DFT results

Al3NiSi2Y3 (P-62m); r2SCAN; real part of the dielectric function at 633 nm 6.5; imaginary relative permittivity (2nk) at 633 nm 18
Mg4AuGa (R-3m); r2SCAN; ρλ along the worst axis 18.5 ×10⁻¹⁶ Ω m²